DFT results

diamond-cubic germanium, interstitial Cr, at the measured lattice, charge +1, spin 5/2, about Td symmetry, nucleus: Ge with 4 Ge at 2.45 Å, 6.19 Å from the atom with the most spin, mean of 12 alike by PBEsol on HSE06 geometries (remark: the isotropic part lacks core polarization) -> isotropic ⁷³Ge hyperfine coupling a -0.75 MHz, axial ⁷³Ge hyperfine coupling b (A∥ = a + 2b) -0.03 MHz